Calculated properties

When ScSbTe (P4/nmm) (on the lattice of ScSbSe) is calculated with r2SCAN, the DOS near E_F (about ±0.2 eV) is 0.359 states/eV per atom, the unscreened plasma energy averaged over polarisation directions is 5.022 eV, the intraband plasma energy for polarisation parallel to the basal plane is 5.980 eV, the intraband plasma energy for polarisation parallel to the c axis is 2.039 eV, the directionally averaged resistivity–mean free path product is 16.59 10⁻¹⁶ Ω m² and the product of resistivity and electron mean free path in the ab plane is 11.90 10⁻¹⁶ Ω m². We ran r2SCAN on NbTa₂Mo (No. 216) (constrained to the NbW₂Mo lattice) and found that its EPC constant λ is 0.635 and its conduction-electron mean free path at 300 K is 6.189 nm. We ran HSE06 on TaAu₂ (No. 194) (remark: without LO-TO splitting) and found that its top zone-centre optical mode is 170 1/cm. When ScSbNi2O6 (R3) (-0.5% biaxial strain in the (11-20) plane) is calculated with PBEsol+DMFT (remark: not the ground state), the long-time d-shell moment in the paramagnet (maximum over sites) is 1.886 Bohr magnetons and the maximum instantaneous local moment of a d shell is 1.920 Bohr magnetons.